r2SCAN meta-GGA run on Cu2Al2SeS3 (C2) finished: elastic constant (C46) = -0.3 GPa
r2SCAN meta-GGA run on SmAlO3 (Pnma) finished: nearest neighbours (Al–O) = 1.90 Å, nearest neighbours (Sm–O) = 2.33 Å